DFT results

aqueous [Pt(NH3)2(OH)4], octahedral, singlet by ωB97M-V/SMD//B3LYP-D4 with no outer waters => Wiberg bond order from Pt to ammonia 0.41, lowest Wiberg bond order from Pt to hydroxide 0.46, highest Wiberg bond order from Pt to hydroxide 0.49